DFT results

compound, case, theory, remark, Bader atomic charge q(W) in the electronic ground state [e], "final-state Bader charge of W, including the core-hole charge [e]", max–min spread in initial-state W 4f7/2 chemical shifts among like atoms [eV]
adsorbate-free W (110) facet, "surface W atom (bonded to H and 10 W, and to Si of the adsorbate; level with the adsorbate-free surface's top heavy atom; one of 3 alike) beside intact adsorbed SiH3(NiPr2), adsorbed at an areal density of 0.88/nm²", r2SCAN on r2SCAN+rVV10 geometries, "partly dissociated, with a bond stretched by over 18%; at best metastable, as a reacted form is lower", 0.15, -0.48, 0.12